According to PBEsol with spin–orbit coupling, body-centered cubic W has a plasma energy of 7.0 eV, a root mean square Fermi speed of 0.89 ×10⁶ m/s, a states of both spins at Fermi level of 0.38 per eV per atom, an electron phonon coupling lambda of 0.24, a transport electron phonon coupling of 0.24 and a phonon energy below which half of the transport coupling lies of 20 meV. Experiment gives W (Im-3m) a plasma energy of 6.4 eV and an electron–phonon coupling constant of 0.28 (empirical, from tunnelling, Tc and specific heat). According to DFT-r2SCAN, delta-Ni₅Ga₃ has a plasma energy of 4.1 eV, a root mean square Fermi speed of 0.40 ×10⁶ m/s, a coupling weighted logarithmic mean phonon energy of 18 meV, a coupling weighted root mean square phonon energy of 21 meV, a lambda times mean square phonon energy of 79 meV² and a phonon energy below which half of lambda lies of 19 meV. According to DFT-r2SCAN, MoRu7 (space group P-6m2) has a plasma energy (a) of 5.9 eV and a plasma energy (c) of 6.7 eV. According to DFT-PBEsol, Mn₃Pt (space group P4̄m2) has a plasma energy (carriers by spin, each) of 2.3 eV, a states at Fermi level (carriers by spin, each) of 0.74 per eV per atom, an electron phonon coupling lambda (carriers by spin, each) of 0.92 and a transport electron phonon coupling (carriers by spin, each) of 0.83. At the DFT-r2SCAN level, SmCoC2 (space group Amm2) shows a plasma energy of 2.1 eV, a root mean square Fermi speed of 0.26 ×10⁶ m/s, a coupling weighted logarithmic mean phonon energy of 30 meV, a coupling weighted root mean square phonon energy of 44 meV, a lambda times mean square phonon energy of 500 meV² and a phonon energy below which half of lambda lies of 28 meV. At the PBEsol with spin–orbit coupling level, B20 PtGa shows a plasma energy of 2.8 eV, a root mean square Fermi speed of 0.46 ×10⁶ m/s, a coupling weighted logarithmic mean phonon energy of 12 meV, a coupling weighted root mean square phonon energy of 15 meV, a lambda times mean square phonon energy of 49 meV² and a phonon energy below which half of lambda lies of 11 meV. At the DFT-r2SCAN level, Sr₃ZnIn (space group Cmcm) shows a plasma energy of 2.4 eV, a root mean square Fermi speed of 0.36 ×10⁶ m/s, a states of both spins at Fermi level of 0.63 per eV per atom, an electron phonon coupling lambda of 0.33, a transport electron phonon coupling of 0.37 and a phonon energy below which half of the transport coupling lies of 6.9 meV. According to DFT-r2SCAN, LaRhSi3 (space group I4mm) has a plasma energy of 4.3 eV, a root mean square Fermi speed of 0.58 ×10⁶ m/s, a coupling weighted logarithmic mean phonon energy of 21 meV, a coupling weighted root mean square phonon energy of 26 meV, a lambda times mean square phonon energy of 370 meV² and a phonon energy below which half of lambda lies of 19 meV. At the DFT-r2SCAN level, Y₂Mg₂Ru (space group I4/mmm) shows a plasma energy of 4.5 eV, a root mean square Fermi speed of 0.64 ×10⁶ m/s, a states of both spins at Fermi level of 0.46 per eV per atom, an electron phonon coupling lambda of 0.22, a transport electron phonon coupling of 0.21 and a phonon energy below which half of the transport coupling lies of 17 meV. At the DFT-r2SCAN level, Sr₂ScPd₇P₃ (space group I4̄m2) shows a plasma energy of 3.1 eV, a root mean square Fermi speed of 0.43 ×10⁶ m/s, a coupling weighted logarithmic mean phonon energy of 15 meV, a coupling weighted root mean square phonon energy of 20 meV, a lambda times mean square phonon energy of 120 meV² and a phonon energy below which half of lambda lies of 14 meV. According to DFT-r2SCAN, YCd₃ (space group Cmcm) has a plasma energy of 4.7 eV, a root mean square Fermi speed of 0.67 ×10⁶ m/s, a states of both spins at Fermi level of 0.43 per eV per atom, an electron phonon coupling lambda of 0.35, a transport electron phonon coupling of 0.36 and a phonon energy below which half of the transport coupling lies of 9.4 meV. According to DFT-r2SCAN, YPdSn (space group P-62m) has a plasma energy (a) of 2.5 eV and a plasma energy (c) of 3.8 eV. At the PBEsol with spin–orbit coupling level, Mg₂Tl (space group P6̄2m) shows a plasma energy of 5.3 eV, a root mean square Fermi speed of 0.81 ×10⁶ m/s, a states of both spins at Fermi level of 0.37 per eV per atom, an electron phonon coupling lambda of 0.53, a transport electron phonon coupling of 0.52 and a phonon energy below which half of the transport coupling lies of 6.4 meV. At the DFT-r2SCAN level, NbNi6Al (space group P4/mmm) shows a plasma energy of 2.2 eV, a root mean square Fermi speed of 0.38 ×10⁶ m/s, a coupling weighted logarithmic mean phonon energy of 21 meV, a coupling weighted root mean square phonon energy of 25 meV, a lambda times mean square phonon energy of 43 meV² and a phonon energy below which half of lambda lies of 23 meV. According to DFT-PBEsol, Cr2TiS4 (space group C2/m) has a plasma energy (carriers by spin, majority) of 1.7 eV, a states at Fermi level (carriers by spin, majority) of 0.27 per eV per atom, an electron phonon coupling lambda (carriers by spin, majority) of 0.39, a transport electron phonon coupling (carriers by spin, majority) of 0.42, a plasma energy (carriers by spin, minority) of 1.4 eV and a states at Fermi level (carriers by spin, minority) of 0.17 per eV per atom. At the DFT-r2SCAN level, MoSi2-type Ti₂Zn shows a plasma energy of 3.9 eV, a root mean square Fermi speed of 0.32 ×10⁶ m/s, a states of both spins at Fermi level of 0.92 per eV per atom, an electron phonon coupling lambda of 0.61, a transport electron phonon coupling of 0.62 and a phonon energy below which half of the transport coupling lies of 20 meV. At the DFT-r2SCAN level, HoZn₃ (space group Pnma) shows a plasma energy of 3.8 eV, a root mean square Fermi speed of 0.50 ×10⁶ m/s, a states of both spins at Fermi level of 0.40 per eV per atom, an electron phonon coupling lambda of 0.42, a transport electron phonon coupling of 0.43 and a phonon energy below which half of the transport coupling lies of 11 meV. According to DFT-r2SCAN, CaMgPd (space group Pnma) has a plasma energy (a) of 4.6 eV, a plasma energy (b) of 4.9 eV and a plasma energy (c) of 4.2 eV. At the DFT-PBEsol level, EuPdIn2 (space group Cmcm) shows a plasma energy (carriers by spin, majority) of 2.4 eV, a states at Fermi level (carriers by spin, majority) of 0.48 per eV per atom, an electron phonon coupling lambda (carriers by spin, majority) of 0.20, a transport electron phonon coupling (carriers by spin, majority) of 0.22, a plasma energy (carriers by spin, minority) of 3.1 eV and a states at Fermi level (carriers by spin, minority) of 0.19 per eV per atom. At the DFT-r2SCAN level, Sr₃Ir₄Sn₄ (space group I4̄3m) shows a plasma energy of 2.1 eV, a root mean square Fermi speed of 0.21 ×10⁶ m/s, a coupling weighted logarithmic mean phonon energy of 12 meV, a coupling weighted root mean square phonon energy of 14 meV, a lambda times mean square phonon energy of 120 meV² and a phonon energy below which half of lambda lies of 12 meV. At the DFT-r2SCAN level, NbW6Mo (space group P4/mmm) shows a plasma energy of 6.4 eV, a root mean square Fermi speed of 0.85 ×10⁶ m/s, a coupling weighted logarithmic mean phonon energy of 20 meV, a coupling weighted root mean square phonon energy of 22 meV, a lambda times mean square phonon energy of 100 meV² and a phonon energy below which half of lambda lies of 21 meV. According to DFT-r2SCAN, Sc₂AsTe (space group R3̄m) has a plasma energy of 3.7 eV, a root mean square Fermi speed of 0.51 ×10⁶ m/s, a states of both spins at Fermi level of 0.48 per eV per atom, an electron phonon coupling lambda of 0.26, a transport electron phonon coupling of 0.30 and a phonon energy below which half of the transport coupling lies of 22 meV. According to DFT-r2SCAN, Sc3Si5 (space group P-62m) has a plasma energy (a) of 3.5 eV and a plasma energy (c) of 3.4 eV. According to DFT-r2SCAN, LiBaGe₂ (space group Pnma) has a plasma energy of 2.9 eV, a root mean square Fermi speed of 0.64 ×10⁶ m/s, a coupling weighted logarithmic mean phonon energy of 15 meV, a coupling weighted root mean square phonon energy of 20 meV, a lambda times mean square phonon energy of 86 meV² and a phonon energy below which half of lambda lies of 13 meV.